Computed values

At the r²SCAN+rVV10 level, the (0 0 1) surface of KZn(HPO4)(H2PO4)·H2O (space group P-1, no. 2) (remark: about 2.2 eV less on a face of like energy) shows a semilocal electron affinity χ = E_vac − E_C of 2.46 eV and an ionization energy (IE) calculated with a semilocal XC functional of 7.67 eV.